First-principles data

[PET-OMAD-S (machine-learned potential)] SrScCuTe3 (space group No. 63): modulus of rigidity (Hill average) = 17.42 GPa, aggregate Young's modulus Y (VRH) = 45.90 GPa, Poisson's ratio from the Hill-averaged bulk and shear moduli = 0.317, speed of sound (longitudinal, polycrystalline) = 3.296 km/s, shear sound speed (polycrystalline) = 1.705 km/s, Debye temperature derived from elastic moduli = 190.0 K
[TPSS] Ti4C2PSe (space group P-6m2) (remark: doubtful: it includes the strain energy of another functional's geometry): ΔE_f = -1.16 eV atom⁻¹
[PBEsol] PdLiIn2 (space group No. 225): average volume per atom = 17.3 Å^3/atom
[vdW-DF-C09] NiSi2 (space group Fm-3m): ΔE_f = -0.38 eV atom⁻¹; vs measured: formation enthalpy -92.9 kJ/mol, or -0.321 eV/atom (298 K)
[SOGGA] Mg2CuAlSe4 (space group I-42m): C13 = 51.72 GPa, C33 = 79.31 GPa, C44 = 23.43 GPa, Poisson's ratio from the Hill-averaged bulk and shear moduli = 0.358, speed of sound (longitudinal, polycrystalline) = 4.581 km/s, shear sound speed (polycrystalline) = 2.151 km/s
[TM] Sc3Zr2TiCo6 (space group No. 65), +2.4% isotropic strain within the (001) plane: near-Fermi-level density of states (DOS, window half-width ≈ 0.4 eV) = 0.497 states/eV per atom, spin polarization near the Fermi level = 48.12 %, maximum local spin moment = 1.045 μ_B
[SCAN] Cr3Ge (space group Pm-3n), -1.5% biaxial strain in the (111) plane: near-Fermi-level density of states (DOS, window half-width ≈ 0.2 eV) = 0.727 states/eV per atom
[PBEsol] AuAg2 (space group No. 12), -2.25% biaxial strain in (001), no Poisson relaxation: calculated band gap E_g = 0.00 eV
[PBEsol] Cr4Zn (space group I4/m): calculated band gap E_g = 0.00 eV
[r²SCAN] SbLaO3 (space group No. 160): calculated band gap E_g = 3.95 eV
[HSE06] CsRbTe2 (space group No. 26), -1% isotropic strain within the (001) plane: average volume per atom = 43.7 Å^3/atom
[SG4] Li3TaSSe3 (space group No. 160) (remark: doubtful: it includes the strain energy of another functional's geometry): ΔE_f = -0.97 eV atom⁻¹